Calculated properties

a-InGaZnO4 (low density, 5.53 g/cc), O atom (neighbours Ga at 1.87 Å (which has 4 O), Zn at 1.96 Å (4 O), Zn at 2.02 Å (4 O), Zn at 2.07 Å (4 O)), undefected host, quenched structure no. 7 / HSE06 ΔSCF on r2SCAN geometries (remark: not checked against measurements; a learned potential made the glass) / core-level O 1s binding-energy shift (relative to its element's mean in the defect-free film): 0.68 eV